Q: What does DFT (PBEsol) give for Hf2ZrTiO8 (I-4)?
A: The frequency of the highest optical mode at Γ in the computed cell is 735.3 cm⁻¹ and the ΔE_mix vs. I-42m Zr3TiO8 and I-42m Hf3TiO8 is -0.009 meV/atom.

Q: What does MACE-MPA-0+D3(BJ) (machine-learned potential) give for SnTiZr2Pb4O12 (I4mm)?
A: The frequency of the highest optical mode at Γ in the computed cell is 795.6 cm⁻¹.

Task: estimate the PET-OMAD-S (machine-learned potential) result for Cd3Nb2Sb2P2 (Cmm2).
Answer: frequency of the highest optical mode at Γ in the computed cell 412.5 cm⁻¹

Task: estimate the GFN1-xTB (tight binding) result for ordered Si0.75Ge0.25 (P-4m2).
Answer: frequency of the highest optical mode at Γ in the computed cell 435.9 cm⁻¹ and mixing energy relative to Ge and Si in the Fd-3m structure -71.82 meV/atom

Q: What does r2SCAN meta-GGA give for ordered Mo0.5W0.5O3 (P4mm)?
A: The frequency of the highest optical mode at Γ in the computed cell is 1032 cm⁻¹.

Task: estimate the DFT (PBEsol) result for In2Ga3As2N3 (C2).
Answer: frequency of the highest optical mode at Γ in the computed cell 570.5 cm⁻¹ and ΔE_mix vs. C2 In2Ga3As5 and C2 In2Ga3N5 130.0 meV/atom

Task: estimate the DFT-LDA result for MgSiAsP (I2_12_12_1) (remark: doubtful).
Answer: frequency of the highest optical mode at Γ in the computed cell 473.2 cm⁻¹

Q: What does DFT (PBE) give for CdHg3Zn4Se8 (R3m)?
A: The frequency of the highest optical mode at Γ in the computed cell is 195.5 cm⁻¹ and the ΔE_mix vs. R3m CdZnSe2 and R3m HgZnSe2 is 0.558 meV/atom.

Q: What does rVV10 give for Ga4InAlN6 (Cmm2)?
A: The frequency of the highest optical mode at Γ in the computed cell is 732.1 cm⁻¹.

Task: estimate the MACE-MPA-0 (machine-learned potential) result for SnTiPbSrO6 (F-43m).
Answer: frequency of the highest optical mode at Γ in the computed cell 743.6 cm⁻¹

Task: estimate the DFT-LDA result for molybdenum trioxide (P4/nmm).
Answer: frequency of the highest optical mode at Γ in the computed cell 1009 cm⁻¹

Task: estimate the DFT (PBE) result for cubic perovskite cesium calcium chloride (Pm-3m).
Answer: frequency of the highest optical mode at Γ in the computed cell 257.9 cm⁻¹

Q: What does PET-OMat-S+D3(BJ) (machine-learned potential) give for cesium strontium iodide (P1) (remark: doubtful)?
A: The frequency of the highest optical mode at Γ in the computed cell is 145.9 cm⁻¹.

Task: estimate the MACE-MPA-0 (machine-learned potential) result for BaCaH4Ge2O8 (I-4).
Answer: frequency of the highest optical mode at Γ in the computed cell 1360 cm⁻¹

Task: estimate the DFT (PBE) result for gallium antimonide (remark: doubtful).
Answer: frequency of the highest optical mode at Γ in the computed cell 207.8 cm⁻¹

Task: estimate the Stillinger-Weber (force field) result for Zn3HgTe4 (P-43m).
Answer: frequency of the highest optical mode at Γ in the computed cell 270.7 cm⁻¹ and ΔE_mix vs. F-43m HgTe and F-43m ZnTe 5.955 meV/atom